DFT results

CoSBr (C2/m), nanosheet, 2 monolayers / r2SCAN+rVV10 / mean nearest-neighbour (NN) spacing 2.280 Å / vertical distance between the top and bottom atoms 8.733 Å / mean interlayer spacing ⟨d⟩ 5.864 Å
Co2Pd2Ni (I4mm), (110)-oriented surface, film 3.7 angstroms in thickness / DFT-r2SCAN / mean nearest-neighbour (NN) spacing 2.377 Å / film thickness measured between the outermost atomic centers 2.034 Å / minimum nearest-neighbour distance 2.294 Å
LaAsP (P21/c), (110) surface, 10.1 Å film / DFT-r2SCAN / mean nearest-neighbour (NN) spacing 2.497 Å / film thickness measured between the outermost atomic centers 9.387 Å / minimum nearest-neighbour distance 2.246 Å
Mg2Zn3Al2 (C2/m), (010)-oriented surface, film 10.2 angstroms in thickness / DFT-r2SCAN / mean nearest-neighbour (NN) spacing 2.746 Å / film thickness measured between the outermost atomic centers 8.652 Å / minimum nearest-neighbour distance 2.715 Å
ordered Mg0.4Cd0.4Hg0.2Te (Imm2), (100)-oriented surface, film 6.9 angstroms in thickness / DFT-HSE06 / mean nearest-neighbour (NN) spacing 2.768 Å / film thickness measured between the outermost atomic centers 5.057 Å / minimum nearest-neighbour distance 2.732 Å
Nb2MoNi (P4/mmm), (110)-oriented surface, film 9.1 angstroms in thickness / DFT-r2SCAN / mean nearest-neighbour (NN) spacing 2.592 Å / film thickness measured between the outermost atomic centers 6.720 Å / minimum nearest-neighbour distance 2.516 Å
In3Se (R-3m), (11-20)-oriented surface, film 9.8 angstroms in thickness / DFT-PBEsol / mean nearest-neighbour (NN) spacing 2.874 Å / film thickness measured between the outermost atomic centers 7.920 Å / minimum nearest-neighbour distance 2.765 Å
TiOCl (Pmmn), nanosheet, 2 monolayers / r2SCAN+D3(BJ) / mean nearest-neighbour (NN) spacing 2.139 Å / vertical distance between the top and bottom atoms 12.45 Å / mean interlayer spacing ⟨d⟩ 7.503 Å
LaCuS2 (P3m1), (11-20)-oriented surface, film 12.1 angstroms in thickness / DFT-r2SCAN / mean nearest-neighbour (NN) spacing 2.419 Å / film thickness measured between the outermost atomic centers 10.56 Å / minimum nearest-neighbour distance 2.247 Å
IrGa2 (P-62m), (10-10)-oriented surface, film 12.3 angstroms in thickness / DFT-r2SCAN / mean nearest-neighbour (NN) spacing 2.532 Å / film thickness measured between the outermost atomic centers 10.66 Å / minimum nearest-neighbour distance 2.477 Å
MnCoPtGa (F-43m), (110) surface, 6.3 Å film / DFT-PBEsol / mean nearest-neighbour (NN) spacing 2.500 Å / film thickness measured between the outermost atomic centers 4.386 Å / minimum nearest-neighbour distance 2.393 Å
Rb2AgRhCl6, (10-10)-oriented film, ca. 12 Å thick, in the ordered crystal's own setting, outermost Rb sites occupied by Na / DFT-PBEsol / mean nearest-neighbour (NN) spacing 2.494 Å / vertical distance between the top and bottom atoms 9.595 Å / distance from a substituted site to the nearest host atom in the film 2.750 Å
Ag2CuSbTe4 (I-42m), (100)-oriented surface, film 12.4 angstroms in thickness / DFT-r2SCAN / mean nearest-neighbour (NN) spacing 2.658 Å / film thickness measured between the outermost atomic centers 12.44 Å / minimum nearest-neighbour distance 2.562 Å
CaAu2GaGe (P4/nmm), (100) surface, 4.3 Å film / DFT-r2SCAN / mean nearest-neighbour (NN) spacing 2.605 Å / film thickness measured between the outermost atomic centers 2.677 Å / minimum nearest-neighbour distance 2.475 Å
TaNb2Ge2 (P4/mbm), (100)-oriented surface, film 10.2 angstroms in thickness / DFT-r2SCAN / mean nearest-neighbour (NN) spacing 2.618 Å / film thickness measured between the outermost atomic centers 8.957 Å / minimum nearest-neighbour distance 2.558 Å
HfTi2SiO8 (Imm2), (010)-oriented surface, film 9.7 angstroms in thickness / DFT-HSE06 / mean nearest-neighbour (NN) spacing 1.835 Å / film thickness measured between the outermost atomic centers 8.898 Å / minimum nearest-neighbour distance 1.732 Å